1. SiSn (Pm$\bar{3}$m): DFT (LDA) (remark: doubtful) N(E) within ~0.2 eV of E$_F$ 0.527 states/eV per atom
2. V$_3$PdCu$_3$Mg (P4mm): DFT-PBE N(E) within ~0.2 eV of E$_F$ 0.595 states/eV per atom
3. Pt$_3$Al (Pm$\bar{3}$m), in the Pt$_3$In lattice: DFT-PBE N(E) within ~0.2 eV of E$_F$ 0.761 states/eV per atom, average Fermi velocity 3.580 10⁵ m/s
4. NiSbTe$_4$ (P2/m), -1.6% (010) biaxial strain: PBE+D3(BJ) N(E) within ~0.2 eV of E$_F$ 0.597 states/eV per atom, strain energy 4.705 meV atom⁻¹, ⟨σ$_∥$⟩ (tension positive) -1.838 GPa
5. ZrTaF$_6$ (Fm$\bar{3}$m): DFT-PBE N(E) within ~0.2 eV of E$_F$ 0.867 states/eV per atom, elastic stiffness constant C$_{11}$ 249.5 GPa, elastic stiffness constant C$_{12}$ 20.10 GPa, elastic stiffness constant C$_{44}$ -3.91 GPa
6. Hg$_2$STe (P4/mmm), in the Eu$_2$STe lattice: DFT-PBE N(E) within ~0.2 eV of E$_F$ 0.657 states/eV per atom, average Fermi velocity 4.887 10⁵ m/s
7. SrAlP (P4/nmm), in the SrSnP lattice: DFT-PBE N(E) within ~0.2 eV of E$_F$ 0.206 states/eV per atom
8. Ru$_2$CoNiAl$_4$ (Cmmm), -3% biaxial strain in (001), no Poisson relaxation: DFT (LDA) N(E) within ~0.2 eV of E$_F$ 0.465 states/eV per atom
9. Ca2FeNbO6 (P4/mmm): DFT-r2SCAN N(E) within ~0.2 eV of E$_F$ 0.134 states/eV per atom, spin polarization near the Fermi level -34.43 %, maximum local spin moment 4.009 Bohr magnetons
10. VAsCl, sheet: DFT (LDA) (remark: doubtful) N(E) within ~0.2 eV of E$_F$ 0.888 states/eV per atom, spin polarization near the Fermi level -25.01 %
11. Pb$_2$BiAsO$_6$ (P4/mmm): DFT-PBE N(E) within ~0.2 eV of E$_F$ 0.187 states/eV per atom
12. Ta$_2$Nb$_4$CN$_2$ (C2), uniaxial strain ε = +1% along [001]: DFT-r2SCAN N(E) within ~0.2 eV of E$_F$ 0.306 states/eV per atom, strain energy 1.545 meV atom⁻¹, uniaxial normal stress (compression negative) 3.689 GPa
13. Au (Fm-3m): DFT-PBE N(E) within ~0.2 eV of E$_F$ 0.291 states/eV per atom, average Fermi velocity 13.29 10⁵ m/s, Hill shear modulus 20.01 GPa, VRH Young's modulus 57.32 GPa, elastic stiffness constant C$_{11}$ 149.8 GPa, elastic stiffness constant C$_{12}$ 137.1 GPa; vs experimental value: shear modulus = 28 GPa (hard), Young's modulus = 79 GPa (fcc), C11 = 189 GPa (fcc), C12 = 162.98 GPa (single crystal, 296.5 K)
14. AgAl (R$\bar{3}$m), initialized in the R$\bar{3}$m phase: DFT (LDA) N(E) within ~0.2 eV of E$_F$ 0.286 states/eV per atom
15. IrCoAl$_2$ (P4/mmm), uniaxial strain ε = +3.6% along [001]: DFT-PBE N(E) within ~0.2 eV of E$_F$ 0.325 states/eV per atom, average Fermi velocity 4.399 10⁵ m/s, spin polarization near the Fermi level 45.69 %, maximum local spin moment 0.380 Bohr magnetons
16. SmO (Fm-3m), at 12 GPa: PW91 N(E) within ~0.2 eV of E$_F$ 3.156 states/eV per atom, average Fermi velocity 0.664 10⁵ m/s, spin polarization near the Fermi level 94.83 %, maximum local spin moment 5.510 Bohr magnetons
17. Nb$_2$WMo (P2/m), -3.6% (100) biaxial strain: DFT (LDA) N(E) within ~0.2 eV of E$_F$ 0.577 states/eV per atom, average Fermi velocity 6.827 10⁵ m/s, strain energy 38.61 meV atom⁻¹, ⟨σ$_∥$⟩ (tension positive) -11.23 GPa
18. Fe$_5$Co$_2$PdNi$_2$ (P4/mmm), pressurized to 4 GPa: vdW-DF-cx N(E) within ~0.2 eV of E$_F$ 1.165 states/eV per atom, spin polarization near the Fermi level -74.91 %, maximum local spin moment 2.839 Bohr magnetons
19. K$_2$TiWO$_6$ (P4/mmm): r2SCAN+rVV10 N(E) within ~0.2 eV of E$_F$ 0.078 states/eV per atom
20. AgCuCo (P3m1): LAK (remark: not the ground state) N(E) within ~0.2 eV of E$_F$ 0.517 states/eV per atom, average Fermi velocity 5.310 10⁵ m/s, spin polarization near the Fermi level -50.03 %, maximum local spin moment 2.047 Bohr magnetons
21. GeTe$_3$S (Cm): DFT (LDA) N(E) within ~0.2 eV of E$_F$ 0.309 states/eV per atom
22. ScV$_2$N$_2$I (P$\bar{6}$m2): optB88-vdW N(E) within ~0.2 eV of E$_F$ 0.790 states/eV per atom, spin polarization near the Fermi level 0.09 %, maximum local spin moment 0.501 Bohr magnetons
23. TiSeS (P$\bar{3}$m1), uniaxial strain ε = +1.6% along [11$\bar{2}$0]: DFT (LDA) N(E) within ~0.2 eV of E$_F$ 0.285 states/eV per atom
24. TiSe$_2$, sheet: DFT-PBE N(E) within ~0.2 eV of E$_F$ 0.274 states/eV per atom, mean 2D Young's modulus 58.27 N/m
25. GeSi6C (Pm), +1% biaxial strain in the (010) plane: GFN1-xTB (tight binding) N(E) within ~0.2 eV of E$_F$ 0.144 states/eV per atom, strain energy 2.237 meV atom⁻¹, ⟨σ$_∥$⟩ (tension positive) 1.861 GPa
26. TaVCN (P3m1): DFT-PBEsol N(E) within ~0.2 eV of E$_F$ 0.610 states/eV per atom, average Fermi velocity 3.271 10⁵ m/s
27. rock-salt TiN (Fm$\bar{3}$m): LAK N(E) within ~0.2 eV of E$_F$ 0.425 states/eV per atom, average Fermi velocity 7.102 10⁵ m/s
28. MnPtNi6 (P4/mmm), at 20 GPa: DFT-PBE N(E) within ~0.2 eV of E$_F$ 1.505 states/eV per atom, spin polarization near the Fermi level -27.80 %, maximum local spin moment 2.986 Bohr magnetons
29. ZrNbN$_2$ (P4/mmm): PW91 N(E) within ~0.2 eV of E$_F$ 0.449 states/eV per atom
30. HfSnS$_4$ (Cmmm): WC (remark: doubtful) N(E) within ~0.2 eV of E$_F$ 0.078 states/eV per atom
31. Zr2InS3 (P-3m1), at 0.5 GPa: PBE+rVV10L N(E) within ~0.2 eV of E$_F$ 0.470 states/eV per atom
32. TiCrC (R3m), in the TiMoC lattice: DFT-PBE N(E) within ~0.2 eV of E$_F$ 0.955 states/eV per atom, average Fermi velocity 2.128 10⁵ m/s, spin polarization near the Fermi level -0.24 %, maximum local spin moment 1.334 Bohr magnetons, orientationally averaged unscreened plasma frequency 3.287 eV, bare in-plane plasma frequency ω$_p$,ab 3.404 eV